DFT results

compound, system, method, remark, result
amorphous SiO2 with 4.1 OH per nm², "Cl atom (in C2H6ClSi; bonded to Si; accepting an H bond from O) of the adsorbed product of the step O-H* + SiMe3Cl → O-SiMe2Cl* + CH4, coverage 0.69 per nm²", PBEsol ΔSCF on r²SCAN+rVV10 geometries, "not checked against measurements; one small patch, and a learned potential made the glass; the surface is metastable, as it has a lower form; the product may have lower forms", core-level Cl 2p3/2 binding-energy shift (relative to Cl bonded to Si in gaseous SiMe3Cl) 0.29 eV
Mo(110) surface with a 1/2 ML (2×1) oxygen overlayer in threefold sites, "Cl atom (bonded to 3 Mo of the surface) of reacted SiH2Cl2 (split into ClH2Si (on O) and Cl (on Mo)), coverage 0.89 per nm²", r²SCAN ΔSCF on r²SCAN+rVV10 geometries, not checked against measurements; other products may be lower, "core-level Cl 2p3/2 binding-energy shift (relative to Cl bonded to Si in gaseous SiH2Cl2, after adding the adsorbate-free surface's work function) -2.28 eV; initial-state part of the Cl 2p3/2 shift (relative to Cl bonded to Si in gaseous SiH2Cl2, after adding the adsorbate-free surface's work function) 1.02 eV; final-state (screening) part of the Cl 2p3/2 shift (relative to Cl bonded to Si in gaseous SiH2Cl2, after adding the adsorbate-free surface's work function) -3.30 eV"